{"formula": "Mg3Te2Se", "sg": "Cc", "xc": "r2SCANh", "calculated band gap [eV]": 3.5}
{"formula": "CsTbS2", "sg": "P63/mmc", "xc": "HSE06", "remark": "4f levels left out", "calculated band gap [eV]": 3.1}
{"formula": "CaGa2Te4", "sg": "Cccm", "xc": "DD-r2SCANH with spin-orbit coupling", "calculated band gap [eV]": 1.0}
{"formula": "Sc2TiO5 (scandium titanium oxide)", "sg": "Cmc2_1", "xc": "HSE06", "calculated band gap [eV]": 5.0}
{"formula": "petedunnite (CaZnSi2O6)", "sg": "C2/c", "xc": "G0W0 with spin-orbit coupling", "calculated band gap [eV]": 7.3}
{"formula": "CaMo5O8", "sg": "P21/c", "xc": "HSE06", "calculated band gap [eV]": 0.8}
{"formula": "Th3BSe2", "sg": "C2/m", "xc": "HSE06 with spin-orbit coupling", "calculated band gap [eV]": 0.0}
{"formula": "BiAuMo2O8 (bismuth gold molybdenum oxide)", "sg": "C2/m", "xc": "HSE06", "calculated band gap [eV]": 2.8}